Simulation summary

formula & space group & system & functional & result \\
\hline
Hf4SnS7Se3 & P3m1 & - & rev-vdW-DF2 & ΔE_f -1.38 eV/atom \\
RbCdCl2Br & P4/mmm & +1% uniaxial strain along [001] & r2SCAN & strain energy E_s 0.354 meV/atom; stress along the uniaxial loading direction (positive for tension) 0.487 GPa \\
Al4P3As & R3m, No. 160 & - & r2SCAN & mean atomic volume 21.1 Å3/atom \\
BaPbTa2Se6 & P4/mmm & - & PBEsol & mean atomic volume 25.4 Å3/atom \\